DFT results

(110) B2 FeCo surface, 4.0-Å-thick slab by DFT (PBEsol) => workfunction 4.9 eV
Ru2PtNi (C2/m), (010) surface, 8.1 Å film by r2SCAN+rVV10 => mean density of states in a window of roughly ±0.2 eV centred on E$_F$ 1.591 states/eV per atom
As$_2$S$_3$ (P$\bar{1}$), two-dimensional (2D) nanosheet, 2 monolayers by PBE+D3(BJ) => nearest-neighbor distance averaged over all atoms 2.290 Å, thickness between the outermost atoms 7.386 Å, average layer spacing d$_{avg}$ 4.825 Å
(11$\bar{2}$0) PdTeSe surface (P3m1), 9.8-Å-thick slab by r2SCAN+rVV10 => mean density of states in a window of roughly ±0.2 eV centred on E$_F$ 0.254 states/eV per atom
(11$\bar{2}$0) GaAl$_2$P$_2$As surface (P3m1), 7.8-Å-thick slab by HSE06@PBE => computed VBM–CBM gap 2.0 eV
Cu$_9$Ni (P$\bar{6}$m2) by PET-OMat-S (machine-learned potential) => stiffness matrix element C44 42.52 GPa, ν$_{VRH}$ 0.343
(001) B20 RuSi surface, 9.4-Å-thick slab by SCAN => workfunction 4.6 eV
MgCd2Hg2S2Te3 (Cm) by DFT-LDA => mean Cd–neighbor distance (4 nearest neighbors) 2.718 Å, mean Mg–neighbor distance (4 nearest neighbors) 2.548 Å
(001) MnP-type NiSi surface (Pnma), 5.5-Å-thick slab by revPBE => workfunction 4.0 eV [experimental value: NiSi (Pnma): work function = 4.84 eV]
MoNi₂Si₈Ti₄W (No. 8) by PET-OMat-S (machine-learned potential) => atomic volume 14 A^3/atom
Pb$_3$S$_2$Se (I4/mmm), chlorine incorporated on the sulfur sublattice ($\mathrm{Cl_{S}}$), 1/10 substitution by PET-MAD-S 1.6 (machine-learned potential) => substitution energy -0.4 eV
SnSi$_2$C$_3$ (Imm2) by r2SCAN meta-GGA => computed largest energy gap near the Fermi level 1.413 eV, computed energy gap between occupied and unoccupied states 1.413 eV